Computed values

Task: estimate the r2SCAN result for Sr2Ca2In2N [I41/amd].
Answer: plasma frequency 2.3 eV, vF,rms 0.45 ×10⁶ m/s, N(EF) for both spins 0.28 per eV per atom, λe-ph 0.24, transport e-ph coupling strength (λtr) 0.26 and phonon energy at which the cumulative transport electron-phonon coupling reaches half its total 9.1 meV

Task: estimate the r2SCAN result for Nb2CTeS [P3m1].
Answer: plasma frequency 1.9 eV, vF,rms 0.31 ×10⁶ m/s, ħω_ln 20 meV, coupling-weighted RMS phonon energy 25 meV, λ⟨(ħω)²⟩ 300 meV² and phonon energy at 50% of the integrated e-ph coupling strength λ 18 meV

Task: estimate the PBEsol + spin-orbit coupling result for LaTe2 [Pma2].
Answer: ωp (E ∥ a) 5.5 eV and ħω_p,c 0.72 eV

Q: What does PBEsol give for CaCu5-type YFe5 [P6/mmm]?
A: The spin-resolved plasma frequency (majority channel) is 3.3 eV, the majority-spin density of states at the Fermi level is 0.44 per eV per atom, the e–ph coupling parameter λ_maj of majority-spin electrons is 0.30, the transport EPC parameter in the majority spin channel is 0.32, the spin-resolved plasma frequency (minority channel) is 3.2 eV and the minority-spin density of states at the Fermi level is 0.36 per eV per atom.

Task: estimate the r2SCAN result for beta-Nb2C [P-31m].
Answer: ωp (E ∥ a) 3.0 eV and ħω_p,c 3.5 eV

Task: estimate the r2SCAN result for CaC2-type YC2.
Answer: ωp (E ∥ a) 6.4 eV and ħω_p,c 8.0 eV

Task: estimate the r2SCAN result for AlB2 [P6/mmm].
Answer: plasma frequency 9.2 eV, vF,rms 1.53 ×10⁶ m/s, N(EF) for both spins 0.12 per eV per atom, λe-ph 0.48, transport e-ph coupling strength (λtr) 0.46 and phonon energy at which the cumulative transport electron-phonon coupling reaches half its total 55 meV

Task: estimate the r2SCAN result for Zr5CSb3 [P6_3/mcm].
Answer: plasma frequency 2.2 eV, vF,rms 0.24 ×10⁶ m/s, ħω_ln 17 meV, coupling-weighted RMS phonon energy 24 meV, λ⟨(ħω)²⟩ 420 meV² and phonon energy at 50% of the integrated e-ph coupling strength λ 15 meV

Q: What does r2SCAN give for ScOsGe [P-62m]?
A: The ωp (E ∥ a) is 0.90 eV and the ħω_p,c is 4.2 eV.

Task: estimate the r2SCAN result for La2YO3 [P-3m1].
Answer: plasma frequency 4.7 eV, vF,rms 0.53 ×10⁶ m/s, ħω_ln 18 meV, coupling-weighted RMS phonon energy 24 meV, λ⟨(ħω)²⟩ 520 meV² and phonon energy at 50% of the integrated e-ph coupling strength λ 15 meV

Task: estimate the r2SCAN result for La3Ru [Pnma].
Answer: plasma frequency 1.8 eV, vF,rms 0.19 ×10⁶ m/s, ħω_ln 6.5 meV, coupling-weighted RMS phonon energy 7.9 meV, λ⟨(ħω)²⟩ 72 meV² and phonon energy at 50% of the integrated e-ph coupling strength λ 6.5 meV

Task: estimate the r2SCAN result for Ta3AlC2 MAX phase.
Answer: plasma frequency 1.7 eV, vF,rms 0.48 ×10⁶ m/s, ħω_ln 23 meV, coupling-weighted RMS phonon energy 39 meV, λ⟨(ħω)²⟩ 110 meV² and phonon energy at 50% of the integrated e-ph coupling strength λ 18 meV